| crystal | space group | system | method | remark | result |
|---|---|---|---|---|---|
| rutile GeO2 | - | vanadium substituting for Ge, μ_tot(q = +1) = 0 μB, μ_tot(q = 0) = 1 μB | r²SCAN | - | mass-weighted lattice relaxation ΔQ between the +1 and 0 charge states 1.01 amu^½ Å; max. atomic displacement, +1/0 0.06 Å |
| Pb substituting for Al at the Σ7 (321)[-111] symmetric tilt grain boundary in fcc Al | - | one Pb atom per 0.30 nm² of GB area, tension normal to the GB at 0 K, lateral lattice parameters fixed, 52-site bicrystal, minimum width 4.9 Å, GB spacing 14 Å | r²SCAN | a rearranged structure's, as it gave way in part first, so it may depend much on the loading steps | mean lateral stress at the peak normal stress (tension positive) 4.2 GPa; shear traction on the boundary plane at the peak normal stress 0.0 GPa |
| clean GaAs(110) | - | etch step F2(g) → F (on 1 As) + F (on 1 Ga) (F2 breaking its F-F bond), lateral cell size: 1.35 nm² | RPBE//r2SCAN+rVV10 | not checked against measurements | product energy minus the sum of the isolated reactant energies -5.53 eV |
| dielectric stack of HfO2 on nitrided SiO2 on the (001) surface of silicon | - | Hf atom (bonded to 7 O at 2.04 to 2.37 Å; 5.3 Å into the amorphous HfO2 from the SiO2/HfO2 interface nearest the channel's lower face) in a stack | HSE06 ΔSCF | atoms' shifts narrowly missed their lab check; one small model of the interface; a final state kept from drawing electrons into an empty level; the frozen core made Hf's shifts 21% too large in test molecules | Hf 4f BE shift (reference: mean peak position inside the amorphous HfO2 film) 0.29 eV |
| α-cristobalite SiO2(101) with an F coverage of 4.9 nm⁻² | - | ligand transfer F* + B(OCH3)3 → OCH3* + BF(OCH3)2, which hands OCH3 to a top Si atom (originally bonded to 3 O and 1 F), in-plane supercell area: 1.63 nm2 | ωB97M-V//r2SCAN+rVV10 with a CCSD(T) cluster correction | r2SCAN+rVV10 missed its lab check on barriers | energy barrier from the adsorbed state 0.85 eV; ETS relative to the separated reactants 0.44 eV; activation energy of the reverse reaction, measured from the adsorbed products 0.77 eV; effective barrier including desorption, defined as the largest rise from any state to a later state 0.85 eV |
| diamond cubic Si | #227 | substitutional In adjacent to substitutional Au, charge -1, spin 1/2, about Cs symmetry, nucleus: In with 3 Si at 2.53 to 2.54 Å and 1 Au at 2.74 Å, part of the defect, 3.84 Å from the atom with the most spin | r2SCAN on HSE06 geometries | - | Voronoi atomic spin population ρ 0.007 electrons |
| periodic bulk crystal of La2O3 | P-3m1 | etch reaction 1/2 La2O3(s) + 3 HCl(g) + CO(g) → LaCl3(CO)(g) + 1.5 H2O(g) | rev-vdW-DF2//r2SCAN+rVV10 | only r2SCAN+rVV10 has a lab check's verdict | overall reaction energy per atom removed 0.03 eV |
| gaseous Zn2(C6H12NS2)4 (C6H12NS2 has SMILES CCN(C(=S)[S-])C(C)C) | - | from the crystal with space group P21/c, 2 formula units per primitive cell | rev-vdW-DF2 | - | lowest vibrational frequency in the harmonic approximation 10 cm⁻¹ |